| Crystal | System | Method | Remark | Result |
|---|---|---|---|---|
| the reaction (CH3)3CNH2* → CH3C(CH2)(CH3)NH2* + H* on Ru(0001) precovered with 1.9 (EtCp) per nm² | 1.59 nm² cell | rev-vdW-DF2 | this method missed its lab check on clean surfaces' barriers; any barrier to entering the layer is left out | transition-state energy relative to the gas-phase reactant -0.37 eV |
| a shorted capacitor of tetragonal (P4mm) PbTiO3 (001) between Ru-ended RuAl(001) electrodes | 17 cation planes thick, ending in TiO2, CsCl-type RuAl strained to fit the film, abrupt single-domain model, at the interface that the polarization points toward | r²SCAN+rVV10 | not checked against measurements; the electrode is strained by up to 8.0% | N_contacts/A for O(film)–Ru(electrode) 13.3 per nm²; minimum O(film)–Ru(electrode) interatomic distance d_min 2.12 Å; average O(film)–Ru(electrode) contact distance 2.12 Å; N_contacts/A for Ti(film)–Ru(electrode) 26.6 per nm²; minimum Ti(film)–Ru(electrode) interatomic distance d_min 2.69 Å; average Ti(film)–Ru(electrode) contact distance 2.69 Å |
| amorphous In-Ga-Zn oxide (In:Ga:Zn = 5:1:6) | In atom (bonded to 4 O; 3.88 Å from the defect) at an O vacancy holding one H (charge +1; as H on metal; the missing O was bonded to 1 In, 1 Ga and 1 Zn; nearest metals Ga at 1.8 Å, Zn at 2.0 Å, In at 2.5 Å, Zn at 3.3 Å and In at 3.8 Å) | r2SCAN meta-GGA | not checked against measurements; a learned potential made the glass; without the cell's charged background, about 0.2 eV higher per unit of positive charge; with the core hole its sign may differ | initial-state indium 1s core-electron binding energy minus its mean value in the film without defects -0.11 eV; In 1s binding energy shift in the initial-state approximation, relative to the same atom without the defect -0.14 eV |
| Mn at the Σ17 (530)/[001] STGB of body-centered cubic Mo | Mo-site substitution at the site of greatest compression, GB area per solute 0.87 nm² | r2SCAN meta-GGA | this method missed its lab check | impurity segregation energy with respect to the substitutional position in bulk Mo (negative = attractive) -0.23 eV |